Simulation summary

## Ba$_2$AgB$_2$S$_6$ (C2/m)
r2SCAN+D3(BJ) results
E$_f$: -1.26 eV per atom

## BaSrSnTiO$_6$ (F-43m)
LDA results
E$_f$: -3.04 eV per atom

## MgCr$_5$Te$_3$Se$_5$ (Cm)
SevenNet-0 (machine-learned potential) results
E$_f$: -0.51 eV per atom

## Ru$_4$Co (R-3m)
PBEsol results
E$_f$: 0.16 eV per atom

## orthorhombic Ti$_3$Sn
r2SCAN+D3(BJ) results
E$_f$: -0.36 eV per atom

## Cr3Si-type Ta$_3$Si
PET-OMat-S (machine-learned potential) results
E$_f$: -0.27 eV per atom
experiment: Ta3Si (P42/n): formation enthalpy -154 kJ/mol (298 K)

## Au2GeSb (Pmmn)
r2SCAN+SOC results
remark: doubtful: it includes the strain energy of another functional's geometry
E$_f$: 0.07 eV per atom

## Tl$_5$F$_3$Br$_2$ (C2/m)
r2SCAN results
E$_f$: -1.52 eV per atom

## Y$_3$IrCu$_2$Al$_3$ (P-62m)
LDA results
remark: doubtful: it includes the strain energy of another functional's geometry
E$_f$: -0.60 eV per atom

## HfTa2Te6 (C2/m)
LDA results
remark: doubtful: it includes the strain energy of another functional's geometry
E$_f$: -0.46 eV per atom

## CaZnAsH (R-3m)
PET-OMat-S (machine-learned potential) results
E$_f$: -0.68 eV per atom

## HfTa$_3$Mn$_2$Au$_{18}$ (I4mm)
PET-OMat-S (machine-learned potential) results
E$_f$: 0.06 eV per atom

## Fe$_6$Al$_2$B (P-62m)
PBEsol results
E$_f$: -0.22 eV per atom

## Pt$_{10}$PbGeP$_2$ (I4/mmm)
PBEsol results
E$_f$: -0.28 eV per atom

## ThTlTe$_2$Br (P2$_1$/m)
PBEsol results
E$_f$: -1.05 eV per atom

## Rb$_2$ScAlF$_4$Cl$_4$ (I4/mmm)
LDA results
E$_f$: -3.05 eV per atom